Compound	Symmetry	System	Method	Remark	Result	observed
(CuxIn1−x)2O (x = 0.95)	Pn-3m, No. 224	random mixed crystal	HSE06	The cell didn't keep the structure that is given, since its atoms moved up to 1.3 Å from their sites, so its values are those of a distorted form	theoretical bandgap 1.37 eV	-
ZnScInS4	Imma, No. 74	(001) face, top layer a half-occupied layer of Zn, then In2S4, from the bulk band edges	HSE06	-	VBM depth below vacuum 6.97 eV	-
cubic scandium oxide	-	Mg_Sc-N_O pair	HSE06	-	binding energy for E_F at midgap (energy cost of separating the pair) -0.57 eV; binding energy for E_F at the CBM (energy cost of separating the pair) -0.57 eV; binding energy for neutral pair from neutral constituents (energy cost of separating the pair) 1.65 eV	-
barite (barium sulfate)	-	(001) face, top layer O, then O and Ba	r2SCAN	-	γ_surf 0.40 J/m²	-
4H-ZnS	P63mc	Fe on Zn's site, site 2a at 0 0 0	HSE06	-	ε(0/1+) − E_v 0.62 eV; E_c − ε(0/1+) 2.79 eV; ε(1-/0) − E_v 3.24 eV; E_c − ε(1-/0) 0.16 eV	ZnS (phase not stated): defect level above the valence band = 1.75 eV (for Fe, single donor (0/+))
Ca2MgO3	P-3m1, No. 164	point defect V_Ca	r2SCAN with HSE06 band edges	-	ZPL (e⁻ capture at q = -1) 4.18 eV; Franck–Condon relaxation energy on electron trapping by the -1 charge state 1.20 eV; average vibrational quantum for electron capture by a centre of charge -1 54 meV; S (Huang–Rhys, lower bound) for e⁻ capture at q = -1 22.2; classical barrier for nonradiative electron capture in the -1 charge state 1.85 eV; luminescence peak if a centre of charge -1 captures an electron radiatively 2.98 eV	-
Cr3Si-type Nb3Sb	-	(100) face, top layer a half-occupied layer of Nb, then Nb2Sb	r2SCAN	-	γ_surf 2.16 J/m²	-
ScMoO4	Pbcn, No. 60	(110) face, top layer O, then Mo, from the bulk band edges	r2SCAN+U	-	EA 4.46 eV	-